amorphous phase of SiO<sub>2</sub>, one CH4 molecule, at the migration bottleneck of one glass model, inside a ring with 7 Si and 7 O members, centred 2.26 Å from the nearest atom before gas insertion, tightest contact 2.13 Å from guest H to host O by r2SCAN+rVV10 (remark: not checked against measurements; a learned potential made the glass) => energy barrier for permeation from the gas phase to the highest saddle point on the most favourable path through the glass 1.43 eV, migration energy E<sub>m</sub> (deepest site to the peak of the lowest-barrier path across the glass) 1.69 eV, change in the permeation barrier due to zero-point motion 0.15 eV
low-k organosilicate glass (SiCOH) with a 2:3 CH3:Si ratio (Si<sub>27</sub>C<sub>18</sub>O<sub>45</sub>H<sub>54</sub> supercell), one He atom, at the bottleneck of one simulation cell, centered 1.77 Å from the nearest atom of the unperturbed glass, shortest guest–host contact He···H 2.18 Å by rev-vdW-DF2 on r2SCAN+rVV10 geometries (remark: not checked against measurements; the glass is a bond-switching model) => energy barrier for permeation from the gas phase to the highest saddle point on the most favourable path through the glass 0.11 eV, migration energy E<sub>m</sub> (deepest site to the peak of the lowest-barrier path across the glass) 0.16 eV